Calculated properties

KFeS2 (potassium iron disulfide) (space group C2/c)
functional: r²SCAN
MCIA on the nickel (001) substrate for mismatch up to 2%: 109 Å²
lattice mismatch strain with Ni(001) at the best simple match: 24.4 %